Calculated properties

Rb2PdMoS4 (Fddd) by r2SCAN+rVV10 -> electron density-of-states effective mass 2.6 m0, conduction band effective density of states N_c at room temperature 1e+20 cm^-3, spacing of the two lowest CBs 0.00 eV, effective mass of holes 1.7 m0, m*_DOS,h 2.5 m0, hole effective density of states (Nv) at room temperature 9.9e+19 cm^-3
monoclinic Fe2Ca2N3 (No. 12) by DFT (r2SCAN) -> electron density-of-states effective mass 3.9 m0, conduction band effective density of states N_c at room temperature 1.9e+20 cm^-3, splitting between the lowest CB and the next like-spin CB 0.05 eV, effective mass of holes 1.5 m0, m*_DOS,h 1.6 m0, hole effective density of states (Nv) at room temperature 5.3e+19 cm^-3
monoclinic BaSb2B4O12 (No. 15) by DFT (r2SCAN) -> electron density-of-states effective mass 0.70 m0, conduction band effective density of states N_c at room temperature 1.5e+19 cm^-3, spacing of the two lowest CBs 0.81 eV, effective mass of holes 6.0 m0, m*_DOS,h 4.6 m0, hole effective density of states (Nv) at room temperature 2.5e+20 cm^-3
trigonal NbUCaO6 (No. 163) by r2SCAN+U -> electron density-of-states effective mass 11 m0, conduction band effective density of states N_c at room temperature 9e+20 cm^-3, splitting between the lowest CB and the next like-spin CB 0.00 eV, energy of the opposite-spin conduction band minimum above the CBM 0.24 eV, m*_DOS,h 27 m0, hole effective density of states (Nv) at room temperature 3.6e+21 cm^-3
rhombohedral SrPH (No. 160) by DFT (r2SCAN) -> electron density-of-states effective mass 1.0 m0, conduction band effective density of states N_c at room temperature 2.7e+19 cm^-3, spacing of the two lowest CBs 3.23 eV, effective mass of holes 0.52 m0, m*_DOS,h 0.80 m0, hole effective density of states (Nv) at room temperature 1.8e+19 cm^-3
orthorhombic ScYBaO4 (No. 62) by DFT (r2SCAN) -> electron density-of-states effective mass 2.0 m0, conduction band effective density of states N_c at room temperature 7.2e+19 cm^-3, spacing of the two lowest CBs 0.00 eV, effective mass of holes 2.3 m0, m*_DOS,h 5.7 m0, hole effective density of states (Nv) at room temperature 3.4e+20 cm^-3
trigonal SrBa2S3 (No. 164) by r2SCAN+rVV10 -> electron density-of-states effective mass 1.1 m0, conduction band effective density of states N_c at room temperature 2.8e+19 cm^-3, spacing of the two lowest CBs 1.52 eV, effective mass of holes 0.96 m0, m*_DOS,h 1.8 m0, hole effective density of states (Nv) at room temperature 6.2e+19 cm^-3
monoclinic Pb2SrO2Se (No. 11) by DFT (r2SCAN) -> electron density-of-states effective mass 1.6 m0, conduction band effective density of states N_c at room temperature 4.9e+19 cm^-3, spacing of the two lowest CBs 0.07 eV, effective mass of holes 1.1 m0, m*_DOS,h 2.8 m0, hole effective density of states (Nv) at room temperature 1.2e+20 cm^-3
paranatrolite (Na2Al2Si3O10·3H2O) by DFT (r2SCAN) -> electron density-of-states effective mass 0.51 m0, conduction band effective density of states N_c at room temperature 9.1e+18 cm^-3, spacing of the two lowest CBs 1.65 eV, effective mass of holes 5.6 m0, m*_DOS,h 8.5 m0, hole effective density of states (Nv) at room temperature 6.2e+20 cm^-3
triclinic C14H22Cu3O16S2 (No. 2) by r2SCAN+rVV10 -> electron density-of-states effective mass 16 m0, conduction band effective density of states N_c at room temperature 1.6e+21 cm^-3, splitting between the lowest CB and the next like-spin CB 0.02 eV, m*_DOS,h 16 m0, hole effective density of states (Nv) at room temperature 1.7e+21 cm^-3, energy separation to the next valence band of the same spin 0.32 eV
rhombohedral CrV3P6O24 (No. 146) by r2SCAN+U -> electron density-of-states effective mass 8.9 m0, conduction band effective density of states N_c at room temperature 6.6e+20 cm^-3, splitting between the lowest CB and the next like-spin CB 0.00 eV, energy of the opposite-spin conduction band minimum above the CBM 0.08 eV, m*_DOS,h 16 m0, hole effective density of states (Nv) at room temperature 1.6e+21 cm^-3
triclinic MnCoO4 (No. 2) by r2SCAN+U -> electron density-of-states effective mass 0.50 m0, conduction band effective density of states N_c at room temperature 8.8e+18 cm^-3, splitting between the lowest CB and the next like-spin CB 0.30 eV, effective mass of holes 2.6 m0, m*_DOS,h 3.1 m0, hole effective density of states (Nv) at room temperature 1.4e+20 cm^-3
triclinic Cu5AgF12 (No. 2) by DFT (r2SCAN) -> electron density-of-states effective mass 9.4 m0, conduction band effective density of states N_c at room temperature 7.3e+20 cm^-3, splitting between the lowest CB and the next like-spin CB 0.85 eV, effective mass of holes 8.7 m0, m*_DOS,h 6.1 m0, hole effective density of states (Nv) at room temperature 3.8e+20 cm^-3
monoclinic W2BiLiO8 (No. 13) by DFT (r2SCAN) -> electron density-of-states effective mass 3.4 m0, conduction band effective density of states N_c at room temperature 1.6e+20 cm^-3, spacing of the two lowest CBs 0.03 eV, effective mass of holes 0.64 m0, m*_DOS,h 0.68 m0, hole effective density of states (Nv) at room temperature 1.4e+19 cm^-3
Mg2GeS4 (Pnma) by DFT (r2SCAN) -> electron density-of-states effective mass 0.97 m0, conduction band effective density of states N_c at room temperature 2.4e+19 cm^-3, spacing of the two lowest CBs 0.15 eV, effective mass of holes 1.4 m0, m*_DOS,h 1.5 m0, hole effective density of states (Nv) at room temperature 4.4e+19 cm^-3
tetragonal Pb2CaCl6 (No. 136) by r2SCAN+rVV10 -> electron density-of-states effective mass 4.5 m0, conduction band effective density of states N_c at room temperature 2.4e+20 cm^-3, spacing of the two lowest CBs 0.00 eV, effective mass of holes 1.6 m0, m*_DOS,h 1.9 m0, hole effective density of states (Nv) at room temperature 6.8e+19 cm^-3
orthorhombic La2SrTe4 (No. 74) by r2SCAN+rVV10 -> electron density-of-states effective mass 0.56 m0, conduction band effective density of states N_c at room temperature 1e+19 cm^-3, spacing of the two lowest CBs 0.06 eV, effective mass of holes 1.3 m0, m*_DOS,h 2.0 m0, hole effective density of states (Nv) at room temperature 7.3e+19 cm^-3
Na2TlSb (Fm-3m) by r2SCAN+rVV10 -> electron density-of-states effective mass 0.40 m0, conduction band effective density of states N_c at room temperature 6.4e+18 cm^-3, spacing of the two lowest CBs 0.51 eV, effective mass of holes 0.28 m0, m*_DOS,h 3.4 m0, hole effective density of states (Nv) at room temperature 1.6e+20 cm^-3
trigonal CeAg2K3Br9 (No. 164) by r2SCAN+rVV10 -> electron density-of-states effective mass 28 m0, conduction band effective density of states N_c at room temperature 3.7e+21 cm^-3, spacing of the two lowest CBs 0.21 eV, effective mass of holes 2.9 m0, m*_DOS,h 5.5 m0, hole effective density of states (Nv) at room temperature 3.3e+20 cm^-3
K3TaTeSe3 (R3m) by r2SCAN+rVV10 -> electron density-of-states effective mass 2.3 m0, conduction band effective density of states N_c at room temperature 8.8e+19 cm^-3, spacing of the two lowest CBs 0.00 eV, effective mass of holes 1.5 m0, m*_DOS,h 3.2 m0, hole effective density of states (Nv) at room temperature 1.4e+20 cm^-3
Mg4MnO5 (C2/m) by r2SCAN+U -> electron density-of-states effective mass 0.36 m0, conduction band effective density of states N_c at room temperature 5.5e+18 cm^-3, splitting between the lowest CB and the next like-spin CB 1.17 eV, effective mass of holes 3.8 m0, m*_DOS,h 5.1 m0, hole effective density of states (Nv) at room temperature 2.9e+20 cm^-3
Na2CeGeSe4 (P2/m) by r2SCAN+rVV10 -> electron density-of-states effective mass 26 m0, conduction band effective density of states N_c at room temperature 3.4e+21 cm^-3, spacing of the two lowest CBs 0.00 eV, effective mass of holes 1.0 m0, m*_DOS,h 4.2 m0, hole effective density of states (Nv) at room temperature 2.2e+20 cm^-3
triclinic CeS2I2 (No. 2) by r2SCAN+rVV10 -> electron density-of-states effective mass 27 m0, conduction band effective density of states N_c at room temperature 3.4e+21 cm^-3, spacing of the two lowest CBs 0.09 eV, effective mass of holes 4.2 m0, m_h* (∥ layers) 4.8 m0, m*_DOS,h 5.6 m0
tetragonal Cs2GeI2Br2 (No. 139) by r2SCAN+rVV10 -> electron density-of-states effective mass 0.80 m0, conduction band effective density of states N_c at room temperature 1.8e+19 cm^-3, spacing of the two lowest CBs 0.00 eV, effective mass of holes 0.22 m0, m*_DOS,h 0.71 m0, hole effective density of states (Nv) at room temperature 1.5e+19 cm^-3